DFT (r2SCAN) gives orthorhombic SnPd<sub>4</sub> (Fdd2) a volume of 16.0 Å³/atom. hybrid DFT (HSE06) gives substitutional calcium on the strontium site in cubic Al<sub>4</sub>SrBa (F-43m) (1 out of 4) a substitution energy of -0.01 eV.